Crystal, Symmetry, Case, Method, Remark, Result
monoclinic O2Zr, -, "Cl–Sc defect pair (Cl_O–Sc_Zr), charge +2, on the O site with 3 Zr at 2.05 to 2.16 Å, atom: Sc with 6 O at 2.00 to 2.34 Å and 1 Cl at 2.45 Å, part of the defect", HSE06 ΔSCF on r2SCAN geometries, "such values missed their lab check, which had only other elements", Sc 2p core-level binding energy shift relative to substitutional Sc on the Zr site in charge state -1 0.61 eV
wurtzite AlN, No. 186, "Ge–Sc defect pair (Ge_Al–Sc_Al), charge -1, atom: Sc with 4 N at 1.99 to 2.14 Å, part of the defect", r2SCAN ΔSCF, "such values missed their lab check, which had only other elements", Sc 2p core-level binding energy shift relative to substitutional Sc on the Al site in charge state 0 -0.98 eV; Sc 2p initial-state CLS vs. Sc_Al (q = 0) -0.76 eV; final-state contribution to the Sc 2p core-level shift relative to Sc on the Al site in charge state 0 -0.22 eV
4H-CSi, -, "B–Sc defect pair (B_C–Sc_Si), 4H polytype, charge 0, on the C site with 4 Si at 1.88 to 1.90 Å and the Si site with 4 C at 1.88 to 1.89 Å, atom: Sc with 3 C at 2.12 to 2.17 Å and 1 B at 2.22 Å, part of the defect", HSE06 ΔSCF on r2SCAN geometries, "such values missed their lab check, which had only other elements", Sc 2p core-level binding energy shift relative to substitutional Sc on the Si site in charge state -1 1.21 eV
wurtzite GaN, -, "Sc–H defect pair (Sc_Ga–H_i), charge -1, atom: Sc with 1 H at 1.86 Å and 4 N at 2.08 to 2.14 Å, part of the defect", r2SCAN ΔSCF, "such values missed their lab check, which had only other elements", Sc 2p core-level binding energy shift relative to substitutional Sc on the Ga site in charge state 0 -0.74 eV; Sc 2p initial-state CLS vs. Sc_Ga (q = 0) -0.69 eV; final-state contribution to the Sc 2p core-level shift relative to Sc on the Ga site in charge state 0 -0.05 eV
HfZrO4, Pc, "Sc on Hf's site next to Sc on Hf's site, polar orthorhombic phase, Hf and Zr in alternate (001) planes, charge 0, atom: Sc with 7 O at 2.02 to 2.26 Å, part of the defect", PBEsol ΔSCF on r2SCAN geometries, "such values missed their lab check, which had only other elements", Sc 2p core-level binding energy shift relative to substitutional Sc on the Hf site in charge state -1 -0.04 eV